At the rev-vdW-DF2 with HSE06 band edges level, substitutional boron on the magnesium site (B(Mg)) in rock-salt MgO (Δμi = 0 for all elements, relative to the elemental phases) (remark: not checked against measurements) shows a defect formation energy at mid-gap of 3.52 eV and a thermodynamically stable charge state at EF = E_VBM + Eg/2 of 1 e.